crystal	method	remark	activation barrier from the adsorbed reactant [eV]
decomposition of the BO adsorbate to B and O adatoms on rhodium (211)	optB88-vdW//rev-vdW-DF2	the same calculation in rev-vdW-DF2 missed its lab check	1.86